DFT results

Task: estimate the r²SCAN result for V2Ta2CN3 (space group Pmm2, no. 25) (remark: doubtful: the average over energy may be far from the value at the Fermi level itself, and can even change the other way).
Answer: average DOS within approximately ±0.2 eV of the Fermi level 0.436 states/eV per atom

Q: What does GGA-PBEsol give for AlCuCoTi (space group Pmmm, no. 47)?
A: The average DOS within approximately ±0.2 eV of the Fermi level is 0.781 states/eV per atom, the Fermi velocity averaged over the Fermi surface is 3.300 10⁵ m/s, the GH is 67.75 GPa, the VRH-averaged elastic modulus E is 179.1 GPa, the Poisson's ratio (Voigt–Reuss–Hill average) is 0.321 and the longitudinal acoustic velocity (polycrystalline average) is 6.309 km/s.

Task: estimate the HSE result for Al3Ge (space group Fm-3m, no. 225) (remark: doubtful: the k-mesh, or the interpolation on it, may be too coarse).
Answer: average DOS within approximately ±0.2 eV of the Fermi level 0.366 states/eV per atom and Fermi velocity averaged over the Fermi surface 12.02 10⁵ m/s

Q: What does r²SCAN give for BaCaZn2Ga2 (space group P-3m1)?
A: The average DOS within approximately ±0.2 eV of the Fermi level is 0.397 states/eV per atom, the direction-averaged ωp is 3.613 eV, the ħω_p,ab is 3.772 eV, the bare c-axis plasma frequency ωp,c is 3.273 eV, the product of resistivity and electron mean free path, averaged over directions is 22.45 10⁻¹⁶ Ω m² and the in-plane ρλ product is 20.89 10⁻¹⁶ Ω m².

Task: estimate the GGA-PBEsol result for ZrHf2Mo (space group P4/mmm) (on the lattice of ZrTi2Mo).
Answer: average DOS within approximately ±0.2 eV of the Fermi level 1.318 states/eV per atom, Fermi velocity averaged over the Fermi surface 4.246 10⁵ m/s, direction-averaged ωp 6.894 eV, ħω_p,ab 7.400 eV, bare c-axis plasma frequency ωp,c 5.752 eV and product of resistivity and electron mean free path, averaged over directions 5.332 10⁻¹⁶ Ω m²

Q: What does r²SCAN give for ZnTa4C2P (space group P-6m2, no. 187)?
A: The average DOS within approximately ±0.2 eV of the Fermi level is 0.311 states/eV per atom.

Q: What does AM05 give for InZn2AgSr (space group Imm2, no. 44)?
A: The average DOS within approximately ±0.2 eV of the Fermi level is 0.526 states/eV per atom.

Q: What does r²SCAN give for LiRh2Zr (space group P4/mmm, no. 123)?
A: The average DOS within approximately ±0.2 eV of the Fermi level is 0.418 states/eV per atom and the Fermi velocity averaged over the Fermi surface is 5.429 10⁵ m/s.

Q: What does HSE03+SOC give for AlZnCuTi (space group F-43m, no. 216) (lattice parameters set to TiPdZnAl values)?
A: The average DOS within approximately ±0.2 eV of the Fermi level is 0.402 states/eV per atom and the Fermi velocity averaged over the Fermi surface is 4.246 10⁵ m/s.

Task: estimate the r²SCAN result for AlAuHf (space group P6_3/mmc, no. 194).
Answer: average DOS within approximately ±0.2 eV of the Fermi level 0.621 states/eV per atom and relative total energy (F-43m phase taken as zero) 33.60 meV per atom

Q: What does r²SCAN give for In2Rh3Mg (space group P-3m1, no. 164)?
A: The average DOS within approximately ±0.2 eV of the Fermi level is 0.244 states/eV per atom, the direction-averaged ωp is 4.315 eV, the ħω_p,ab is 4.746 eV, the bare c-axis plasma frequency ωp,c is 3.287 eV, the product of resistivity and electron mean free path, averaged over directions is 21.06 10⁻¹⁶ Ω m² and the in-plane ρλ product is 18.34 10⁻¹⁶ Ω m².

Task: estimate the AM05 result for Bi2Ni2YMg (space group P-3m1, no. 164).
Answer: average DOS within approximately ±0.2 eV of the Fermi level 0.420 states/eV per atom

Task: estimate the HSE result for anti-rutile Ti2N.
Answer: average DOS within approximately ±0.2 eV of the Fermi level 0.340 states/eV per atom

Task: estimate the PBEsol+SOC result for CrAu2 (space group P63/mmc) (remark: not the ground state).
Answer: average DOS within approximately ±0.2 eV of the Fermi level 0.935 states/eV per atom, largest local spin magnetic moment μ_spin 3.283 Bohr magnetons and highest atom-resolved orbital moment mL in absolute value 0.029 Bohr magnetons

Task: estimate the rVV10 result for Hf2MoS6 (space group R-3, no. 148).
Answer: average DOS within approximately ±0.2 eV of the Fermi level 0.398 states/eV per atom, near-EF spin polarization 94.45 %, GH 25.83 GPa, VRH-averaged elastic modulus E 64.04 GPa, C11 126.4 GPa and C12 26.71 GPa

Q: What does WC give for LaAuSi (space group P63/mmc)?
A: The average DOS within approximately ±0.2 eV of the Fermi level is 0.560 states/eV per atom.